First-principles data

formula, symmetry, system, functional, result
AuCu₃Sn₄, P-3m1, "Fe-on-Cu substitution (Fe_Cu) (next to 1 Au, 1 Cu and 6 Sn), sublattice concentration 1/12", r2SCAN+rVV10, density of states within about 0.4 eV of the Fermi level 0.326 states/eV per atom; spin polarisation near the Fermi level -10.39 %; net spin moment of the cell 2.274 μB; largest spin moment on one atom 2.341 μB
TaW, C2/m, -, DFT (PBEsol), lattice constant a 10.17 Å; lattice constant b 3.198 Å; lattice constant c 6.462 Å; density 18.29 g/cm³; mean distance to the nearest neighbour 2.753 Å; β of the conventional cell 109.1 °